Simulation summary

At the DFT-r2SCAN level, ZnAu2Hf (space group P4/mmm) shows an interband ε2 (3 eV) of 13 and an interband ε2 (5 eV) of 8.5. At the DFT-r2SCAN level, CuSr2GeSi2 (space group Fmmm) shows an interband ε2 (0.5 eV) of 13, an interband ε2 (0.75 eV) of 14, an interband ε2 (1 eV) of 17, an interband ε2 (1.25 eV) of 8.5, an interband ε2 (1.5 eV) of 9.6 and an interband ε2 (2 eV) of 14.